Simulation summary

compound & symmetry & system & method & D(E) averaged from about 0.4 eV below to about 0.4 eV above E_F [states/eV per atom] \\
\hline
SrMgRh4 & F-43m & neutral Rh vacancy, 24-atom cell & DFT (LDA) & 1.099 \\